Crystal & Case & Functional & Remark & Result \\
\hline
SiH$_{4}$* → SiH$_{3}$* + H* on Co/Si-terminated CoSi(100) with 0.6 iPr-dad per nm² & 1.56 nm² cell, iPr-dad: 1,4-diisopropyl-1,4-diazabutadiene & harmonic transition-state theory on RPBE//rev-vdW-DF2 & the saddle has no imaginary mode on a rigid slab; the saddle is mainly another motion than the bond's breaking & log10 of the backward rate constant in s⁻¹ (300 °C, per site at unit coverages) 8.7; log10 of the reaction probability per collision from the gas (300 °C, if the layer doesn't block it) -0.2 \\
reaction SiI$_{2}$OCH(CH$_{2}$N(CH$_{3}$)$_{2}$)(CH$_{3}$)* → SiIOCH(CH$_{2}$N(CH$_{3}$)$_{2}$)(CH$_{3}$)* + I* on Ni/Si-terminated NiSi(010) (axes b < a < c) & - & harmonic transition-state theory on optB88-vdW//rev-vdW-DF2 & the same calculation in rev-vdW-DF2 missed its lab check on barriers; the surface itself rearranges; a lower minimum than the products' lies just after the saddle & log10 of the backward rate constant in s⁻¹ (300 °C, per site at unit coverages) 7.0 \\
the reaction SiHSi* → SiH* + Si* on Rh(100) & - & harmonic transition-state theory on RPBE//rev-vdW-DF2 & - & log10 of the backward rate constant in s⁻¹ (300 °C, per site at unit coverages) 2.3 \\
reaction Ru(cymene)* → Ru(cyclo[C(C(CH3)2)CHCHC(CH3)CHCH])* + H* on Ru(10-11) & cymene: p-cymene & harmonic transition-state theory on RPBE//rev-vdW-DF2 & an adsorbate's ring lies on the surface, and has nearly left its metal & log10 of the backward rate constant in s⁻¹ (300 °C, per site at unit coverages) 5.2 \\
Si$_{2}$H$_{6}$* + Br* → SiH$_{3}$SiH$_{2}$* + HBr* step on Si-terminated Mo$_{3}$Si(110) bearing a Br precoverage of 7.4 atoms per nm² & slab cell with a surface area of 1.35 nm² & harmonic transition-state theory on RPBE//rev-vdW-DF2 & the layer rearranges into a higher form than its reference, and a lower one may exist; an adsorbed state may be short-lived; the barrier may be too low, as DFT didn't follow the whole path & log10 of the backward rate constant in s⁻¹ (300 °C, per site at unit coverages) -1.4 \\
reaction MoO(EtCp)* → Mo(EtCp)* + O* on Mo(110) & - & harmonic transition-state theory on r²SCAN+rVV10//rev-vdW-DF2 & the same calculation in rev-vdW-DF2 missed its lab check on barriers; an adsorbate's ring lies on the surface, and has nearly left its metal & log10 of the backward rate constant in s⁻¹ (300 °C, per site at unit coverages) 5.1 \\
elementary step SiBr$_{2}$* → SiBr* + Br* on the Si-terminated (10$\bar{1}$2) surface of NbSi$_{2}$ at a preadsorbed Si coverage of 15.6 nm⁻² & slab cell with a surface area of 1.53 nm² & harmonic transition-state theory on r²SCAN+rVV10//rev-vdW-DF2 & the same calculation in rev-vdW-DF2 missed its lab check on clean surfaces' barriers; the surface itself rearranges; the layer rearranges into a lower form than its reference; an adsorbed state may be short-lived; the layer has a lower arrangement that the search missed; the layer is metastable & log10 of the backward rate constant in s⁻¹ (300 °C, per site at unit coverages) 4.9 \\
the reaction Al(C2H5)2(Cp)* → Al(C2H5)2* + (Cp)* on Al/Ru-terminated RuAl(110) & - & harmonic transition-state theory on rev-vdW-DF2 & this method missed its lab check on barriers & log10 of the backward rate constant in s⁻¹ (300 °C, per site at unit coverages) 8.6; log10 of the reaction probability per collision from the gas (300 °C) 0.0 \\